{"formula": "germanium vacancy (V_Ge) in the vicinity of the Ge(001)-GeO2 interface", "case": "site with 4 bonded Ge neighbours, 3.5 Å into Ge from interface 1", "xc": "hybrid DFT (HSE06)", "remark": "one site in one model; this method missed its lab check", "one third of the trace of the 73Ge hyperfine tensor A, atom with the most spin, charge state +1 [MHz]": -116.8}